Simulation summary

Q: What does r²SCAN give for an H atom (neighbours Zn at 1.60 Å (which has 3 O), In at 1.83 Å (4 O); nearest O at 2.29 and 2.50 Å) at an O vacancy with one H 2.9 Å away (charge -1; as H on metal; the missing O was bonded to 3 In and 1 Zn; the metals nearest to the vacant site are In at 1.9 Å, In at 2.1 Å, Zn at 2.2 Å, In at 2.2 Å and In at 3.6 Å) in amorphous phase of In-Ga-Zn-O with 4:1:1 cation stoichiometry (remark: such values missed their lab check, which had only other elements; a learned potential made the glass; it may ionize in a larger cell; metals trap two of the electrons, and in HSE06 such forms are almost never as stable as charge +1)?
A: The C_Q(²H) is 0.063 MHz and the EFG asymmetry parameter η is 0.60.

Task: estimate the ωB97M-V/SMD//B3LYP-D4 with no outer waters result for the uncharged aqueous species [RuO2(C2O4)(H2O)] (trigonal bipyramidal, triplet, ligand bound by 2 carboxyl O; ligand, in any protonation state: oxalate).
Answer: minimum Wiberg bond order between Ru and a carboxyl O of the ligand 0.45, highest Ru–O(carboxyl) Wiberg bond order 0.53, Ru–O(oxo) WBI 1.55 and Ru–O(water) Wiberg bond order 0.29

Task: estimate the rev-vdW-DF2 result for the band of the Al-O stretch of OH bonded to two Al and Ru (one mode per cell) at the reacting site after the step O-H* + RuCp2 → O-Ru(C5H5)* + CpH on hydroxylated alpha-Al2O3 (0001) carrying 15.3 × 10¹⁴ bridging OH/cm² (in-plane cell area of 1.4 nm²) (remark: such values missed their lab check in r2SCAN+rVV10; the product may have lower forms; less sure, as it couples to atoms that were held).
Answer: band position (harmonic approximation) 648 1/cm

Task: estimate the HSE result for a potassium-on-aluminum substitution in wurtzite aluminium nitride (P63mc, No. 186) (spin-polarized, total moment 0 μB at charge state 0 and 1 μB at charge state -1) (remark: the spin is unsure; may be a broken-symmetry spin state).
Answer: acceptor level (0/-1) above Ev 1.65 eV and acceptor level (0/-1) below Ec 3.95 eV

Task: estimate the RPBE on r2SCAN geometries result for solute Rh atoms in trimolybdenum silicide (Pm-3n, No. 223) (Δμi ≤ 0 and vacancy E_f ≥ 0 as the only bounds on the rich limits, no limits from other compounds) (remark: the same calculation in r2SCAN missed its lab check; this route is in doubt).
Answer: equilibrium activation energy for diffusion by the Mo vacancy mechanism, relative to its most stable site (Mo-rich limit) 4.69 eV and Si-rich equilibrium activation enthalpy of diffusion via V_Mo, with its most stable site as the zero of energy 3.61 eV

Q: What does r²SCAN give for amorphous indium gallium oxide (In:Ga = 2:1 in atomic ratio) with interstitial hydrogen (sample #4 (180 atoms), Fermi level at the CBM, relative to ½H2) (remark: a learned potential made the glass; the activation energy is too high, to judge by measurements)?
A: The E_f + Em (lowest formation energy, long-range migration barrier), q = +1 is -0.11 eV.

Task: estimate the r2SCAN+rVV10 result for SiHMe3 adsorbed on bare rutile TiO2(110) (coverage 0.87 per nm², reacted: split into SiC3H9 (on O) and OH (with O from the surface, unbound), 1 Si-H bond opened) (remark: not checked against measurements; electrons probably enter the slab's conduction band, so it's sensitive to the cell and method; depends on the slab's thickness; other products may be lower).
Answer: adsorption energy with surface reaction, referenced to the gas-phase molecule (exothermic negative) -1.07 eV

Q: What does DD-r2SCAN + one-dimensional multiphonon theory with HSE06 coupling give for C on Si's site next to F on C's site in 4H-SiC (P63mc) (on the hexagonal site of Si and the quasi-cubic site of C, net spin 1 μB at charge 0 and 0 μB at charge -1) (remark: from an extrapolated curve; other routes probably dominate; such values missed their lab check badly, and real capture can be far faster)?
A: The hole-capture cross section of the -1 charge state at 300 K, direct multiphonon process is 5.5e-24 cm².